Simulation summary

Q: What does r²SCAN+rVV10 give for vacancy-compensated Ba-doped Pca2₁ Hf0.25Zr0.75O2, Ba on 6.25% of cation sites and vacancies on 3.12% of O sites (0 GPa, Zr23Hf7Ba2O62 quasirandom supercell, single configuration)?
A: The mean Bader charge of Ba is 1.54 e, the mean Bader charge of Zr is 2.68 e, the mean Bader charge of Hf is 2.72 e and the mean Bader charge of O is -1.35 e.

Q: What does LDA + Kubo-Greenwood on PBEsol geometries give for Ni lattice sites left vacant at random in dinickel silicide in Pnma (Ni-site fraction 9%, overall site fraction 6.2/100, no phonons, direction-averaged) (remark: not checked against measurements)?
A: The residual resistivity is 55.7 μΩ cm and the residual resistivity per defect concentration is 8.9 μΩ cm per % of sites.